| Crystal | Functional | Crystal density [g/cm³] | Energy above the convex hull of competing phases [meV/atom] |
|---|---|---|---|
| praseodymium stannate pyrochlore | DFT (r2SCAN) | 6.90 | -126 |